DFT results

With SOGGA, we obtain for Ti2PtNiAl2 (space group P-6m2) an electronic DOS in a window of about ±0.2 eV centered on the Fermi energy of 0.802 states/eV per atom.

With HSE06 hybrid DFT, we obtain for the (100) facet of Mn3Zn2Ga2 (space group C2/m) (t_film = 9.0 Å) an electronic DOS in a window of about ±0.2 eV centered on the Fermi energy of 0.374 states/eV per atom, a near-E_F spin polarization of -29.59 % and a largest local spin magnetic moment μ_spin of 3.977 Bohr magnetons.

With DFT (PBEsol), we obtain for the (110) surface of Y3Co2Zn (space group P4/mmm) (9.4 Å film) an electronic DOS in a window of about ±0.2 eV centered on the Fermi energy of 0.901 states/eV per atom and a largest local spin magnetic moment μ_spin of 0.001 Bohr magnetons.

Calculations on the (110) surface of Mg2NiAg (space group P4/mmm) (10.8 Å film) with DFT (PBEsol) yield an electronic DOS in a window of about ±0.2 eV centered on the Fermi energy of 0.463 states/eV per atom.

With BLYP, we obtain for V5RuFe4 (space group P4/mmm) an electronic DOS in a window of about ±0.2 eV centered on the Fermi energy of 1.230 states/eV per atom, a near-E_F spin polarization of 48.33 % and a largest local spin magnetic moment μ_spin of 1.155 Bohr magnetons.

Calculations on PtFeO2 (space group R-3m) with r²SCAN-L yield an electronic DOS in a window of about ±0.2 eV centered on the Fermi energy of 0.846 states/eV per atom, a mean carrier speed at the Fermi energy of 2.689 10⁵ m/s, a near-E_F spin polarization of -18.91 % and a largest local spin magnetic moment μ_spin of 3.601 Bohr magnetons.

With DFT (PBEsol), we obtain for a (10-10)-oriented slab of La3IrNi2Zn3 (approximately 12 Å thick, indexed in the ordered unit cell, with Sm on the outermost La sites) an electronic DOS in a window of about ±0.2 eV centered on the Fermi energy of 1.570 states/eV per atom, a near-E_F spin polarization of 67.61 % and a largest local spin magnetic moment μ_spin of 5.643 Bohr magnetons.

With r2SCAN meta-GGA, we obtain for the (001) facet of La2NiAgZn (space group P21/m) (t_film = 13.8 Å) an electronic DOS in a window of about ±0.2 eV centered on the Fermi energy of 0.744 states/eV per atom.

With HSE06 hybrid DFT, we obtain for a (100)-oriented slab of HfNbAg (thickness ≈ 8 Å) an electronic DOS in a window of about ±0.2 eV centered on the Fermi energy of 0.624 states/eV per atom.

Calculations on the (10-11) facet of WB2 (space group R-3m) (t_film = 12.3 Å) with HSE06 hybrid DFT yield an electronic DOS in a window of about ±0.2 eV centered on the Fermi energy of 0.236 states/eV per atom.

With DFT (PBEsol), we obtain for the (11-20) facet of VNiGa (space group P-6m2) (t_film = 6.1 Å) an electronic DOS in a window of about ±0.2 eV centered on the Fermi energy of 1.360 states/eV per atom.

With HSE06 hybrid DFT, we obtain for Zr2TiN2 (space group C2/m) an electronic DOS in a window of about ±0.2 eV centered on the Fermi energy of 0.267 states/eV per atom.

With DFT-LDA, we obtain for the (100) facet of Hf3In4 (space group P4/mbm) (t_film = 15.2 Å) an electronic DOS in a window of about ±0.2 eV centered on the Fermi energy of 1.001 states/eV per atom.

Calculations on Pd2PtSn2 (space group Cmc21) with HSE06 hybrid DFT yield an electronic DOS in a window of about ±0.2 eV centered on the Fermi energy of 0.273 states/eV per atom.

With DFT (PBEsol), we obtain for the (101) surface of Cu2Al5 (space group I4/mmm) (8.3 Å film) (remark: doubtful) an electronic DOS in a window of about ±0.2 eV centered on the Fermi energy of 0.345 states/eV per atom.

Calculations on the (110) facet of TiMo3 (space group Fm-3m) (t_film = 4.4 Å) with r²SCAN+SOC (remark: doubtful) yield an electronic DOS in a window of about ±0.2 eV centered on the Fermi energy of 1.051 states/eV per atom.

Calculations on the (11-20) facet of MgIr2Sn2 (space group P-3m1) (t_film = 8.9 Å) with DFT (PBEsol) yield an electronic DOS in a window of about ±0.2 eV centered on the Fermi energy of 0.564 states/eV per atom.

Calculations on RuH (space group Fm-3m) with BLYP yield an electronic DOS in a window of about ±0.2 eV centered on the Fermi energy of 0.590 states/eV per atom and a mean carrier speed at the Fermi energy of 5.940 10⁵ m/s.

Calculations on the (110) surface of Rb2AgNiF6 (space group Fm-3m) (11.9 Å film) with r2SCAN meta-GGA yield an electronic DOS in a window of about ±0.2 eV centered on the Fermi energy of 0.131 states/eV per atom, a near-E_F spin polarization of 100 % and a largest local spin magnetic moment μ_spin of 1.274 Bohr magnetons.

With DFT (PBEsol), we obtain for the (11-20) facet of NiAl (space group P3m1) (t_film = 4.1 Å) an electronic DOS in a window of about ±0.2 eV centered on the Fermi energy of 0.930 states/eV per atom.

Calculations on the (100) facet of WP2 (space group Cmc21) (t_film = 9.5 Å) with r²SCAN+SOC yield an electronic DOS in a window of about ±0.2 eV centered on the Fermi energy of 0.574 states/eV per atom.

Calculations on a (100)-oriented slab of Sc2ZrIn (~13 Å thick ({110} of the parent tetragonal lattice), outermost Sc replaced by Ti) with HISS yield an electronic DOS in a window of about ±0.2 eV centered on the Fermi energy of 0.825 states/eV per atom.

Calculations on the (100) facet of SrCuNiP2 (space group I-4m2) (t_film = 10.0 Å) with DFT (PBEsol) yield an electronic DOS in a window of about ±0.2 eV centered on the Fermi energy of 0.370 states/eV per atom.

Calculations on the (100) facet of HfTi2Ga2 (space group P4/mbm) (t_film = 3.6 Å) with r²SCAN+SOC yield an electronic DOS in a window of about ±0.2 eV centered on the Fermi energy of 1.332 states/eV per atom.